Compound & Case & Functional & Remark & Isotropic ³¹P hyperfine coupling a [MHz] & Axial ³¹P hyperfine coupling b (A∥ = a + 2b) [MHz] \\
\hline
gallium phosphide & Si substituting for Ga complexed with a P monovacancy (SiGa–VP), charge +1, spin 1/2, about Cs symmetry, nucleus: P with 1 Si at 2.29 Å and 3 Ga at 2.39 Å, 2.29 Å from the atom with the most spin, mean of 2 alike & DD-PBE0 on HSE06 geometries & this charge is never the stable one; the isotropic part lacks core polarization & 66.9 & 15.7 \\
indium phosphide & C substituting for P complexed with a P antisite on the In site (CP–PIn), charge 0, spin 1/2, about Cs symmetry, nucleus: P with 1 P at 2.37 Å and 3 In at 2.60 to 2.67 Å, 3.8 Å from the atom with the most spin, mean of 2 alike & HSE06 hybrid DFT & the isotropic part lacks core polarization & 181 & 20.8 \\